Computed values

## amorphous Al2O3 on an amorphous InGaZnO4 substrate, O vacancy with added S (charge +6; 2.3 Å into the amorphous InGaZnO4 from the interface; nearest its centre are S at 0.0 Å, O at 1.5 Å and O at 1.5 Å) in a stack
PBEsol on HSE06 geometries results
remark: atoms' shifts narrowly missed their lab check; one small model of the interface; includes a wider rearrangement of the stack; an unsure alignment; atoms move off their sites; the passivant doesn't stay bonded at the defect
change in initial-state Zn 2p binding energy caused by the defect at one atom 3.5 Å from its centre: 0.83 eV
change in initial-state O 1s binding energy caused by the defect at one atom 3.6 Å from its centre: 1.42 eV
defect-induced initial-state O 1s binding-energy shift for one atom 3.7 Å from the defect center (lower-valued of 2 site types at that distance): 1.03 eV
defect-induced O 1s core-level binding energy shift (initial-state approximation, single atom at 3.7 Å from the defect centre, higher-valued of 2 groups there): 1.35 eV